Computed values

Ba$_4$ScNb$_3$O$_{12}$ in Im$\bar{3}$m, No. 229 was studied in r²SCAN+D3(BJ)-ATM, where its N(E) within ~0.4 eV of E$_F$ equals 0.249 states/eV per atom.